Q: What does r2SCAN+U give for Zr3FeF15 (R-3c)?
A: The shortest Fe–F bond length is 1.96 angstrom and the shortest Zr–F bond length is 2.07 angstrom.

Task: estimate the r2SCAN+rVV10 result for CaLi2Cs2I6 (C2/m).
Answer: shortest Li–I bond length 2.60 angstrom, shortest Ca–I bond length 3.11 angstrom and shortest Cs–I bond length 3.84 angstrom

Task: estimate the r2SCAN+rVV10 result for C7H6FNO (P21/c).
Answer: shortest H–N bond length 1.02 angstrom, shortest C–H bond length 1.08 angstrom, shortest C–O bond length 1.25 angstrom, shortest C–F bond length 1.35 angstrom and nearest-neighbour C–C distance 1.38 angstrom

Q: What does r²SCAN give for In3HgK (I4mm)?
A: The shortest Hg–In bond length is 2.81 angstrom and the shortest K–Hg bond length is 3.63 angstrom.

Q: What does r2SCAN+rVV10 give for La6CSe3S2 (C2/m)?
A: The shortest La–C bond length is 2.72 angstrom, the shortest La–S bond length is 2.92 angstrom and the shortest La–Se bond length is 3.03 angstrom.

Task: estimate the r²SCAN result for InFeY4 (C2/c).
Answer: shortest Y–Fe bond length 2.86 angstrom and shortest Y–In bond length 3.21 angstrom

Q: What does r2SCAN+rVV10 give for Ga2LaKI6 (R3)?
A: The shortest La–I bond length is 3.16 angstrom, the shortest Ga–I bond length is 3.17 angstrom and the shortest K–I bond length is 3.44 angstrom.

Task: estimate the r2SCAN+rVV10 result for AuSrBa (C2/m).
Answer: shortest Sr–Au bond length 3.12 angstrom and shortest Ba–Au bond length 3.23 angstrom

Q: What does r²SCAN give for PbMgCdO4 (Imma)?
A: The shortest Mg–O bond length is 2.13 angstrom, the shortest Pb–O bond length is 2.13 angstrom and the shortest Cd–O bond length is 2.18 angstrom.

Q: What does r²SCAN give for V2HgRb2O7 (R-3m)?
A: The shortest V–O bond length is 1.68 angstrom, the shortest Hg–O bond length is 2.34 angstrom and the shortest Rb–O bond length is 3.05 angstrom.

Task: estimate the r²SCAN result for Cu2UO2(AsO4)2 (C2/m).
Answer: shortest As–O bond length 1.66 angstrom, shortest U–O bond length 1.81 angstrom and shortest Cu–O bond length 1.96 angstrom

Task: estimate the r²SCAN result for Pt12InSb3 (Fmm2).
Answer: shortest Pt–Sb bond length 2.64 angstrom, nearest-neighbour Pt–Pt distance 2.73 angstrom and shortest Pt–In bond length 2.81 angstrom